Simulation summary

With r2SCAN+rVV10, we obtain for the reaction Hf(NMe2)4 → Hf(NMe2)3* + NMe2* (dissociative adsorption) on bare monoclinic ZrO2(-111) (1.33 nm² cell) a ZPE contribution to the surface reaction barrier E_a, referenced to the adsorbed reactant of -0.01 eV, a ZPE correction to the apparent activation barrier, measured from the separated reactants of -0.02 eV, a change in zero-point energy on adsorption, before reaction of -0.01 eV and a zero-point vibrational contribution to the energy of reaction, with the separated reactants as the zero of energy and the product as the final state of -0.01 eV. Calculations on the reaction C3H8(g) → CH(CH3)2* + H* (dissociative adsorption) at two neighbouring top atoms (bare Si and bare Si) on otherwise H-saturated 4H-SiC(0001) (surface supercell of 0.98 nm²) with r2SCAN+rVV10 yield a ZPE contribution to the surface reaction barrier E_a, referenced to the adsorbed reactant of -0.18 eV. Calculations on the reaction Si2H5* → SiH* + SiH4(g) (elimination from an adsorbed fragment; the group's SiH3 leaves with one of its own H atoms) at two bonded surface atoms (Ge-Si2H5 and Ge-H) on otherwise H-covered Ge(110) (1.36 nm² cell) with r2SCAN+rVV10 yield a ZPE correction to the barrier of -0.04 eV and a zero-point vibrational energy (ZPVE) correction to the reaction energy for forming the separated products of -0.07 eV. With r2SCAN+rVV10, we obtain for the etch step (*Si)2(*SiH)SiF + HF(g) + H2O(g) → (*Si)2SiF2 + *SiH2 + H2O(g) (HF breaking the Si-Si dimer bond, with H2O as the proton's relay; biaxially strained by -2%) on H-terminated Si(100)-(2×1) (one H per dimer atom) (in-plane cell area of 1.14 nm²) a zero-point contribution to the activation barrier measured from the adsorbed reactant of -0.04 eV, a change in zero-point energy from the separated reactants to the transition state of 0.12 eV, a zero-point energy correction to the co-adsorption energy of the two reactant molecules of 0.16 eV and a ZPVE term in ΔE_r (sep. reactants → sep. products) of 0.04 eV. With r2SCAN+rVV10, we obtain for the etch step (*O)2Si(OH)2 + H2O(g) → (*O)Si(OH)3 + *OH (H2O breaking the Si-O back bond, with a neighbouring group of the surface as the proton's relay) on α-quartz SiO2(0001) surface with 9.7 geminal OH groups per nm² (in-plane cell area of 1.44 nm²) a zero-point contribution to the activation barrier measured from the adsorbed reactant of -0.09 eV, a change in zero-point energy from the separated reactants to the transition state of 0.00 eV, a change in zero-point energy upon adsorption, before reaction of 0.09 eV and a zero-point energy difference, product minus isolated reactants of 0.07 eV. With r2SCAN+rVV10, we obtain for the ligand transfer F* + Ga(NMe2)3 → NMe2* + GaF(NMe2)2, which hands NMe2 to a top Hf atom (originally bonded to 5 F and 3 O) on fluorinated monoclinic HfO2(-111), with 18.3 F per nm² (1.31 nm² cell) (remark: the starting site has a lower form; the surface is metastable, as it has a lower form) a zero-point energy contribution to the activation energy from the adsorbed state of -0.04 eV, a zero-point vibrational energy correction to the TS energy, with separated reactants as the zero of energy of 0.04 eV, a ZPVE correction to the adsorption energy before reaction of 0.08 eV and a zero-point correction to ΔE_r, non-interacting reactants to non-interacting products of 0.01 eV. Calculations on the reaction O-H* + HfCl4 → O-HfCl3* + HCl (first ligand exchange) on amorphous Ta2O5 with 4.7 OH per nm² (1.27 nm² cell) with r2SCAN+rVV10 (remark: one patch of a glass that a learned potential made) yield a zero-point vibrational energy (ZPVE) correction to the barrier from the adsorbed state of -0.14 eV, a ZPE(TS) − ZPE(separated reactants) of -0.13 eV and a ZPE contribution to the adsorption energy of the intact reactant of 0.02 eV. Calculations on the reaction Cl* + H* → HCl(g) (recombinative desorption) at the two atoms of one dimer (Si-Cl and Si-H) on Si(001) 2×1 surface, H-terminated away from the reaction site, with one As atom immediately beneath the site (surface supercell of 2.36 nm²) with r2SCAN+rVV10 yield a ZPE correction to the barrier of -0.12 eV. Calculations on the etch step *CuF + *F → CuF2(g) (the Cu is an adatom, and takes F from the terrace) on Cu(111) with its terrace covered by 1.1 F per nm² (cell area 0.88 nm²) with r2SCAN+rVV10 yield a ΔZPE of the barrier of -0.02 eV. With r2SCAN+rVV10, we obtain for the etch step (*Si)SiF3 + HF(g) → *SiH + SiF4(g) (HF breaking the last Si-Si back bond; once the site has reacted with 2 HF) on (100) surface of Si0.5Ge0.5 in the 2×1 reconstruction with one H at each end of every dimer (Si center with initial d(Si–F) = 1.58, 1.59, 1.59 Å and d(Si–Si) = 2.33 Å, breaking the 2.33 Å bond, cell area 1.22 nm²) (remark: one random arrangement of the alloy) a zero-point contribution to the activation barrier measured from the adsorbed reactant of -0.13 eV, a change in zero-point energy from the separated reactants to the transition state of -0.06 eV and a change in zero-point energy upon adsorption, before reaction of 0.06 eV. With r2SCAN+rVV10, we obtain for the reaction WCl5 → WCl4* + Cl* (dissociative adsorption) on bare Rh(111) surface (surface supercell of 0.99 nm²) (remark: r2SCAN+rVV10's magnetism here may be an artefact) a ZPE contribution to the surface reaction barrier E_a, referenced to the adsorbed reactant of -0.01 eV, a ZPE correction to the apparent activation barrier, measured from the separated reactants of 0.02 eV, a change in zero-point energy on adsorption, before reaction of 0.03 eV and a zero-point vibrational contribution to the energy of reaction, with the separated reactants as the zero of energy and the product as the final state of 0.02 eV. With r2SCAN+rVV10, we obtain for the etch step *Si + *NH2 + HCl(g) → *Si-Cl + NH3(g) (HCl turning NH2 into NH3; once the site has reacted with 2 HCl) on β-Si3N4(0001) surface without terminating groups (in-plane cell area of 1.50 nm²) (remark: the surface is metastable, as it has a lower form) a zero-point contribution to the activation barrier measured from the adsorbed reactant of -0.04 eV, a change in zero-point energy from the separated reactants to the transition state of 0.04 eV, a change in zero-point energy upon adsorption, before reaction of 0.08 eV and a ZPVE term in ΔE_r (sep. reactants → sep. products) of 0.03 eV. With r2SCAN+rVV10, we obtain for the etch step *NbOF2 + *F → NbOF3(g) (the Nb is an adatom, and takes F from the terrace) on Nb(110) with 0.8 F per nm² on its terrace (1.23 nm² cell) (remark: its electronic state is in doubt; the saddle may be that of another motion) a ΔZPE of the barrier of -0.01 eV. Calculations on the etch step *TiF + HF(g) → *TiF-F + H (on 1 O) (HF splitting its H-F bond; once the site has reacted with 1 HF) on bare tetragonal SrTiO3(001), TiO2-ended (1.21 nm² cell) with r2SCAN+rVV10 yield a zero-point energy contribution to the activation energy from the adsorbed state of -0.01 eV, a zero-point vibrational energy correction to the TS energy, with separated reactants as the zero of energy of 0.05 eV and a ZPVE correction to the adsorption energy before reaction of 0.06 eV. With r2SCAN+rVV10, we obtain for the reaction HfCl4 → HfCl3* + Cl* (dissociative adsorption) on bare InP(110) facet (surface supercell of 1.47 nm²) a ZPE contribution to the surface reaction barrier E_a, referenced to the adsorbed reactant of 0.00 eV, a ZPE correction to the apparent activation barrier, measured from the separated reactants of 0.01 eV, a change in zero-point energy on adsorption, before reaction of 0.02 eV and a zero-point vibrational contribution to the energy of reaction, with the separated reactants as the zero of energy and the product as the final state of 0.02 eV. Calculations on the reaction RuCp2 → C10H9Ru* + H* (dissociative adsorption) on bare Ru(0001) (1.01 nm² cell) with r2SCAN+rVV10 yield a ZPE contribution to the surface reaction barrier E_a, referenced to the adsorbed reactant of -0.18 eV, a ZPE correction to the apparent activation barrier, measured from the separated reactants of -0.23 eV, a change in zero-point energy on adsorption, before reaction of -0.06 eV and a zero-point vibrational contribution to the energy of reaction, with the separated reactants as the zero of energy and the product as the final state of -0.20 eV. Calculations on the reaction Et* → CH2=CH2* + H* (ligand's decomposition on a metal; following C2H6 → Et* + H) on bare Mo(110) surface (surface supercell of 1.12 nm²) with r2SCAN+rVV10 yield a ZPE correction to the barrier of -0.13 eV and a change in zero-point energy on reaction of -0.11 eV. With r2SCAN+rVV10, we obtain for the reaction Co(C5H5)(CO)* → Co(C5H5)* + CO* (further dissociation; following CoCp(CO)2 → Co(C5H5)(CO)* + CO*; the grafted Co is bonded to three Ir of the surface) on bare Ir(111) surface (surface supercell of 1.02 nm²) (remark: a structure isn't fully relaxed; other bonds change too; the saddle may be that of another motion) a zero-point correction to the activation barrier, from the start of the path of 0.00 eV. With r2SCAN+rVV10, we obtain for the reaction H2 → H* + H* (dissociative adsorption) on bare W(110) surface (surface supercell of 1.13 nm²) a ZPE contribution to the surface reaction barrier E_a, referenced to the adsorbed reactant of -0.11 eV, a ZPE correction to the apparent activation barrier, measured from the separated reactants of -0.03 eV, a change in zero-point energy on adsorption, before reaction of 0.08 eV and a zero-point vibrational contribution to the energy of reaction, with the separated reactants as the zero of energy and the product as the final state of 0.08 eV. Calculations on the reaction SiH4(g) + H* → SiH3* + H2(g) (exchange with a surface group; the molecule's H atom bonds to the surface group's H atom, and the rest of the molecule stays on the surface) at a surface P atom on H-passivated GaP(001) with a 2×2 reconstruction (one H per dimer, 1.18 nm² cell) with r2SCAN+rVV10 yield a ZPE contribution to the surface reaction barrier E_a, referenced to the adsorbed reactant of -0.07 eV, a ZPE correction to the apparent activation barrier, measured from the separated reactants of -0.03 eV, a change in zero-point energy on adsorption, before reaction of 0.04 eV and a change in the reaction energy on including ZPE, for separated reactants going to separated products of -0.12 eV. With r2SCAN+rVV10, we obtain for the ligand transfer O* + Htfac → O-H* + tfac* (tfac = trifluoroacetylacetonate), which hands tfac to a top Zn atom (originally bonded to 3 O) on clean wurtzite ZnO(10-10) surface (cell area 1.34 nm²) (remark: the saddle covers only a later part of the step; the saddle may be that of another motion) a zero-point energy correction to the activation barrier, measured from the initial state of the path of -0.01 eV and a zero-point vibrational energy correction to the TS energy, with separated reactants as the zero of energy of -0.02 eV. With r2SCAN+rVV10, we obtain for the etch step ClF3(g) → ClF2 (near the surface, with no covalent bond to it) + F (on 1 C), where the ClF2 is held as an anion (ClF3 breaking its Cl-F bond) on free sheet of graphene (cell area 1.30 nm²) a zero-point energy correction to the activation barrier, measured from the initial state of the path of -0.03 eV, a zero-point vibrational energy correction to the TS energy, with separated reactants as the zero of energy of -0.07 eV and a difference in zero-point vibrational energy between the product and the separated reactants of -0.02 eV. With r2SCAN+rVV10, we obtain for the reaction H(g) + H* → H2(g) (abstraction by a radical) at a surface N adatom on InN(0001)-2×2, N adatom structure, H-covered (surface supercell of 1.30 nm²) a ZPE contribution to the surface reaction barrier E_a, referenced to the adsorbed reactant of -0.03 eV, a ZPE correction to the apparent activation barrier, measured from the separated reactants of -0.03 eV, a change in zero-point energy on adsorption, before reaction of 0.00 eV and a change in the reaction energy on including ZPE, for separated reactants going to separated products of -0.03 eV. Calculations on the etch step *AlCl2 + *Cl → AlCl3(g) (the Al is an adatom, and takes Cl from the terrace) on RuAl(110) with 4.0 chlorine atoms per square nanometre on the terrace (cell area 1.00 nm²) with r2SCAN+rVV10 (remark: its electronic state is in doubt; r2SCAN+rVV10's magnetism here may be an artefact) yield a ΔZPE of the barrier of -0.01 eV and a zero-point energy correction to the reaction energy, products separated of -0.03 eV.